DFT results

RuBN2 (P-6m2, hexagonal) / rVV10 / lowest optical phonon at the zone centre (negative if imaginary): -277.0 cm⁻¹
SiGe7 (Cm, monoclinic), -2% (010) biaxial strain / GFN1-xTB (tight binding) / volume: 23 Å³/atom